Calculated properties

DFT (r2SCAN) run on ZrB2 (space group P6/mmm, No. 191), vacancy-mediated migration of rhenium, on Zr's site, paired with a vacancy of Zr (remark: not checked against measurements; activation energies built on it missed their lab check) finished: migration barrier (within the (001) plane) = 5.70 eV, upper bound on the migration barrier (in all three dimensions) = 8.39 eV, top of the highest hop in which the guest moves (above the lowest guest-vacancy pair) = 5.70 eV
r2SCAN molecular dynamics run on bare Si(100), with buckled dimers (p(2×2)), one impact of a neutral 25 eV F atom, incident along the normal, aimed at a point 0.1 Å from the highest Si atom, on a line that passes 0.10 Å from Si at the top and 1.82 Å from Si 1.4 Å below the top, slab at 0 K (remark: the pseudopotentials make the closest collision's repulsion too low; the slab is thin for this impact; one trajectory, not a mean) finished: greatest depth of the F (below the host's highest atom, negative above it) = -0.91 Å
binary-encounter-Bethe (BEB) theory on G0W0 levels//ωB97X-D3(BJ) run on gaseous RuCl2(OH), name: dichloro(hydroxo)ruthenium (remark: not checked against measurements; a ground state's spin is unsure) finished: total electron-impact ionization cross section at 10 eV = 0.0186 Å², total electron-impact ionization cross section at 12 eV = 0.415 Å², total electron-impact ionization cross section at 15 eV = 2.23 Å², total electron-impact ionization cross section at 20 eV = 5.53 Å², total electron-impact ionization cross section at 30 eV = 9.89 Å², total electron-impact ionization cross section at 50 eV = 13.4 Å²
r2SCAN on r2SCAN+rVV10 geometries run on unsupported 6-cation-layer HfO2 (110) slab cleaved from the tetragonal P42/nmc phase, indexed on a 3.6 × 3.6 × 5.2 Å cell, with 1 NH3 taken up on each face per 26 Å² cell (remark: not checked against measurements; it may have no barrier to the lower form; sensitive to the arrangement of H; only metastable) finished: magnitude of the difference between its faces' vacuum levels = 0.02 eV
LAK on r2SCAN geometries run on amorphous oxide of In and Ga in the atomic ratio 1:2, O atom (bonded to 3 Ga; to 1 In and 2 Ga without the defect; 3.47 Å from the defect) at interstitial H (charge +1; as a hydroxyl; nearest metals Ga at 2.3 Å, Ga at 2.7 Å, In at 2.7 Å, Ga at 2.8 Å and Ga at 2.9 Å) (remark: such values missed their lab check; a learned potential made the glass; includes a lasting rearrangement of the glass) finished: quadrupole coupling C_Q of ¹⁷O = 4.34 MHz
ωB97M-V/SMD//B3LYP-D4 run on Ge–O bond cleavage in Ge(OH)3-OGe(OH)3 (a cluster model of GeO2) by H3PO4 in aqueous solution, no further explicit waters, etchant at 1 mol/L, associative path (remark: this method missed its lab check) finished: gas-phase electronic part of the Gibbs energy barrier at 25 °C = 38.2 kJ/mol, continuum solvation part of the Gibbs energy barrier at 25 °C = 8.4 kJ/mol, zero-point part of the Gibbs energy barrier at 25 °C = -11.9 kJ/mol, thermal enthalpy part of the Gibbs energy barrier at 25 °C = 1.0 kJ/mol, entropic (-TΔS) part of the Gibbs energy barrier at 25 °C = -1.4 kJ/mol
RPBE run on In/Cu(100), single adatom at a close-packed step (remark: the same calculation in r2SCAN+rVV10 missed its lab check on metal adatoms) finished: adsorption energy at the step's foot, from the free atom (negative if bound) = -2.507 eV
rev-vdW-DF2 run on the reaction CHOH* → COH* + H* on Ir(100) (remark: not checked against measurements) finished: reaction energy (each species adsorbed separately) = -0.58 eV
LAK on r2SCAN geometries run on amorphous oxide of In and Zn in the atomic ratio 1:3, Zn atom (bonded to 4 O; 2.08 Å from the defect) at an O vacancy with one H 3.5 Å away (charge -1; as H on metal; the missing O was bonded to 1 In and 3 Zn; the metals nearest to the vacant site are Zn at 1.5 Å, Zn at 2.0 Å, Zn at 2.1 Å, In at 2.1 Å and In at 3.5 Å) (remark: such values missed their lab check; a learned potential made the glass; it may ionize in a larger cell; metals trap two of the electrons, and in HSE06 such forms are almost never as stable as charge +1; the sign means little, as η is near 1) finished: quadrupole coupling C_Q of ⁶⁷Zn = -30.1 MHz
DFT (r2SCAN) run on Ca-doped antipolar orthorhombic Pbca ZrO2 with 6.25% Ca on the cation sites and 3.12% charge-compensating O vacancies on the O sites, clamped to the polar phase's (111) plane at 0% biaxial strain, in its own lowest orientation, one quasi-random Zr30Ca2O62 cell (remark: not checked against measurements; the polar phase is strongly distorted) finished: energy relative to the polar Pca21 film = -10.5 meV per formula unit
DFT-PBEsol run on perovskite-phase BaTiO3 with Pb occupying 4 of the Ba sites in 8 formula units, one quasi-random cell, stress-free, space group P42mc, pseudocubic axes a ≤ b ≤ c, single domain at 0 K and fixed strain (remark: the same calculation in r2SCAN+rVV10 missed its lab check; the cell is polar, so this may be a frozen ferroelectric's response) finished: permittivity between fields of ±1 MV/cm (along b) = 156, polarization induced by 1 MV/cm (along b) = 13.69 μC/cm², energy density stored at 1 MV/cm (along b) = 6.27 J/cm³
hybrid DFT (HSE06) run on C (space group Fd-3m), B on C's site next to O on C's site, charge -2, spin 1/2, about C1 symmetry, nucleus: B with 1 O at 1.44 Å and 3 C at 1.57 to 1.61 Å, part of the defect, 2.77 Å from the atom with the most spin (remark: in a test radical the isotropic part was over 25% off the all-electron value) finished: principal ¹¹B hyperfine value (smallest in size) = 0.13 MHz, principal ¹¹B hyperfine value (middle in size) = -3.06 MHz, principal ¹¹B hyperfine value (largest in size) = -3.82 MHz, core-polarization part of the isotropic ¹¹B hyperfine coupling = 0.10 MHz
r2SCAN+rVV10 run on amorphous organosilicate dielectric (SiCOH) containing one -CH3 group per silicon atom (simulated as Si22C22O33H66), reaction Si-O + H2S → Si-SH + H-O of one molecule with one Si-O bond, at one 1.62 Å bond picked as typical, with the attacked Si bonded to 3 O and 1 C, and the leaving O to 2 Si at an angle of 148° to the bond, in the product (remark: the glass is a bond-switching model) finished: distance from the attacked Si to the leaving O = 3.10 Å, distance from the attacked Si to the molecule's S = 2.14 Å, distance from the molecule's S to the transferred H = 3.82 Å, distance from the leaving O to the transferred H = 0.97 Å
PBE0-D3(BJ)//ωB97X-D3(BJ) run on CrO2Cl + SiH3Cl abstraction channel of the gas-phase CrO2Cl2 + SiH3 reaction (remark: the same calculation in ωB97M-V missed its lab check on activation energies) finished: activation enthalpy at 298 K (from separated reactants, doublet path) = -26.2 kJ/mol
HSE06 (relaxed in HSE06) run on N-doped amorphous Ga-Zn-O (one N_O, Ga:Zn = 1:1), at an O site originally bonded to Ga at 1.85 Å, Ga at 1.89 Å, Zn at 2.12 Å, Zn at 2.25 Å (remark: a learned potential made the glass; not checked against measurements, and a related check on crystals missed; one site in one model) finished: effective correlation energy U = 0.54 eV
HSE06 on r2SCAN geometries run on In2O3 in the amorphous state, In atom (bonded to 5 O; to 6 O without the defect; 2.64 Å from the defect) at an O vacancy (charge +2; the missing O was bonded to 3 In; nearest metals In at 2.2 Å, In at 2.4 Å, In at 2.6 Å, In at 3.0 Å and In at 3.4 Å) (remark: such values missed their lab check, which had only other elements; a learned potential made the glass; the sign means little, as η is near 1) finished: quadrupole coupling C_Q of ¹¹⁵In = -148 MHz
PBEsol ΔSCF on r2SCAN geometries run on monoclinic Ga2O3, nitrogen on the oxygen site paired with titanium on the gallium site (N_O–Ti_Ga), charge 0, on the O site with 3 Ga at 1.84 to 1.94 Å and the Ga site with 6 O at 1.94 to 2.07 Å, atom: N with 1 Ti at 1.80 Å and 2 Ga at 1.85 Å, part of the defect (remark: such values missed their lab check) finished: core-level N 1s binding-energy shift (relative to N on O's site at charge -1) = 0.42 eV
r2SCAN molecular dynamics run on initially bare Al(110), then modified (added Br: 2.2 per nm²), recoil ejection of AlBr from the surface, kick along the outward normal to the group AlBr as a whole, which has 7 Al-Al bonds to the surface and whose Al lies 2.31 Å below the highest atom, 0.90 nm² cell at 0 K, one trajectory after a recoil of 2.786 eV finished: kinetic energy of the AlBr along the normal (at 23.44 fs) = 2.43 eV, kinetic energy of the AlBr along the normal (at 50.71 fs) = 1.76 eV, kinetic energy of the AlBr along the normal (at 81.88 fs) = 1.15 eV, kinetic energy of the AlBr along the normal (at 120.84 fs) = 0.71 eV, kinetic energy of the AlBr along the normal (at 167.59 fs) = 0.43 eV, kinetic energy of the AlBr along the normal (at 233.82 fs) = 0.27 eV
rev-vdW-DF2 on r2SCAN+rVV10 geometries run on one Ar atom on free-standing monolayer 1H-WS2 with a vacancy of one W and three of its S neighbours (cut from the upper face) (remark: r2SCAN+rVV10 missed its lab check on the few such cases measured; the defect has reconstructed, with an atom moved to another site) finished: adsorption energy (in its physisorption well on the upper side, negative if bound) = -0.143 eV, energy relative to the free gas (in its well within the opening) = -0.136 eV
r2SCAN on HSE06 geometries run on HfZrO4 (space group Pc, No. 7), gallium on the hafnium site paired with tantalum on the hafnium site (Ga_Hf–Ta_Hf), polar orthorhombic phase, Hf and Zr in alternate (001) planes, charge -1, spin 1/2, about C1 symmetry, nucleus: O with 1 Ga at 2.06 Å, 2 Zr at 2.16 to 2.29 Å and 1 Ta at 2.25 Å, 2.25 Å from the atom with the most spin (remark: in a test radical the isotropic part was over 25% off the all-electron value) finished: isotropic ¹⁷O hyperfine coupling a = -3.53 MHz, axial ¹⁷O hyperfine coupling b (A∥ = a + 2b) = -3.67 MHz
hybrid DFT (HSE06) run on HfSiO4 (space group I41/amd), La on Hf's site next to Si on Hf's site, in its lowest form at each charge (remark: the pair may not be bound; the supercell may bias an open shell's anisotropy; it may have changed its form; not checked against measurements) finished: transition level above the valence band top at -2% biaxial strain in the (001) plane (-2/-3) = 6.192 eV
HSE06 on r2SCAN geometries run on amorphous In-Ga-Zn oxide (In:Ga:Zn = 1:1:2), O atom (bonded to 3 In and 1 Zn; 3.74 Å from the defect) at interstitial H (charge -1; as a hydroxyl; nearest metals Ga at 2.3 Å, Ga at 2.4 Å, In at 2.8 Å, In at 2.8 Å and Zn at 2.9 Å) (remark: such values missed their lab check; a learned potential made the glass; it may ionize in a larger cell; metals trap two of the electrons, and in HSE06 such forms are almost never as stable as charge +1; includes a lasting rearrangement of the glass; the sign means little, as η is near 1) finished: quadrupole coupling C_Q of ¹⁷O = 2.59 MHz
r2SCAN+rVV10 run on uncovered (110) face of molybdenum, band of the C-C stretch of CH bonded to two C and Mo (mixed with the bend of CH bonded to two C and two Mo; the 3rd highest in wavenumber of 3 such; one mode per cell) at the reacting site after the step C5H5* → C5H4* + H* (earlier: Cp is adsorbed alone), 1.1 nm² cell (remark: such values missed their lab check in r2SCAN+rVV10; the product may have lower forms) finished: harmonic wavenumber = 1091 cm-1, harmonic wavenumber with D in place of H = 1045 cm-1
LAK with a full core hole on r2SCAN geometries run on amorphous oxide of In and Ga in the atomic ratio 1:1, O atom (neighbours Ga at 1.85 Å (which has 4 O), Ga at 1.88 Å (5 O), In at 2.21 Å (5 O); 3.9 Å from the defect) at an O vacancy (charge +2; the missing O was bonded to 2 In and 1 Ga; nearest metals In at 2.1 Å, In at 2.7 Å, Ga at 3.0 Å, Ga at 3.0 Å and Ga at 3.2 Å), 1 eV broadening, energy scale calibrated to ZnO's measured peak (remark: not checked against measurements; a learned potential made the glass; includes a lasting rearrangement of the glass) finished: peak cross-section of the O K-edge absorption (1st of 2 peaks) = 1.04 Mb, peak cross-section of the O K-edge absorption (2nd of 2 peaks) = 0.88 Mb
ωB97M-V/SMD//B3LYP-D4 with no outer waters run on aqueous [Hg(C2H7NO)2]²⁺, roughly seesaw, singlet, ligand bound by 2 alcohol OH and 2 amine N, protonated at coordinated alcohol O ×2; ligand, in any protonation state: ethanolamine finished: Wiberg bond order from Hg to the ligand's amine N = 0.40
DD-PBE0 on r2SCAN geometries run on additional zinc atom in the amorphous ZrSiO4 matrix, charge 0, mean over cells' lowest sites (remark: not checked against measurements; a learned potential made the glass) finished: solution energy (against a free Zn atom) = 0.38 eV
DFT (r2SCAN) run on AlP (space group F-43m) doped with 7.6×10²⁰ cm⁻³ Be occupying 3.12% of the Al sublattice, periodic array of neutral dopants, at the undoped r2SCAN lattice, no spin-orbit coupling (remark: not checked against measurements) finished: Fermi level below the valence band edge (undoped host with as many holes in rigid bands) = 0.129 eV, density of states at the Fermi level (undoped host with as many holes in rigid bands) = 8.5e+21 per eV per cm³
r2SCAN-D4/SMD//B3LYP-D4 run on hydrolytic splitting of the Ge–Ge bond of the Ge model cluster GeH(GeH3)(OH)-GeH3 in water with the help of H3PO4, 3 further explicit waters, etchant at 1 mol/L, direct path with no adduct (remark: this method missed its lab check) finished: Gibbs energy of the reactant complex relative to the separated reactants (25 °C) = 18.4 kJ/mol, Gibbs energy of the first transition state relative to the separated reactants (Ge-O forms, Ge-Ge breaks and H transfer, 25 °C) = 142.5 kJ/mol, Gibbs energy of the intermediate relative to the separated reactants (with the bond broken and a new group on the center, 25 °C) = 131.5 kJ/mol, Gibbs energy of the product complex relative to the separated reactants (25 °C) = 15.8 kJ/mol
DFT (r2SCAN) run on amorphous InGaZnO4 (cooled at 3 K/ps), Ga atom (bonded to 4 O; 3.71 Å from the defect) at an O vacancy (charge +2; the missing O was bonded to 2 Ga and 2 Zn; nearest metals Ga at 2.1 Å, Zn at 2.2 Å, Zn at 2.3 Å, Ga at 2.4 Å and In at 3.4 Å) (remark: not checked against measurements; a learned potential made the glass; without the cell's charged background, about 0.2 eV higher per unit of positive charge; with the core hole its sign may differ) finished: initial-state Ga 1s binding-energy shift (relative to its element's mean in the defect-free film) = 0.39 eV, initial-state Ga 1s binding-energy shift (relative to the same atom without the defect) = 0.25 eV
rev-vdW-DF2 run on bilayer of BiTeCl (Te-Bi-Cl from the bottom) on BiTeCl (Cl-Bi-Te from the bottom) sliding from AcB CbA to AcB AcB stacking, sites lettered from the bottom, anions in capitals (remark: not checked against measurements) finished: lattice constant (fixed at the lone layer's) = 4.250 Å
HSE06-D3(BJ) on r2SCAN+rVV10 geometries run on bilayer of SnSSe (S-Sn-Se from the bottom) on SnSe2 in AbC CaB stacking, sites lettered from the bottom, anions in capitals, strained to a common lattice (remark: not checked against measurements) finished: electrostatic potential step (vacuum above minus below) = 336.4 mV
r2SCAN+rVV10 run on (001)-oriented SnF4 surface, reaction Sn* + 4 F* + 4 H2O(g) → Sn vacancy + Sn(OH)4(g) + 4 HF(g) at a top Sn atom (originally bonded to 6 F), 1.65 nm² cell (remark: this method missed its lab check on which materials etch) finished: overall reaction energy per atom removed = 5.71 eV